DFT results

1. a-InGaZnO4 obtained at a quenching rate of 270 K ps⁻¹, O atom (bonded to 1 In, 1 Ga and 1 Zn; 3.04 Å from the defect) at interstitial H (charge -1; as a hydroxyl; nearest metals Zn at 2.5 Å, In at 2.5 Å, In at 2.7 Å, Zn at 2.7 Å and Zn at 2.8 Å): LAK on r2SCAN geometries (remark: such values missed their lab check; a learned potential made the glass; the structure isn't a minimum in HSE06; it may ionize in a larger cell; metals trap two of the electrons, and in HSE06 such forms are almost never as stable as charge +1; includes a lasting rearrangement of the glass) oxygen-17 quadrupolar coupling C_Q 4.38 MHz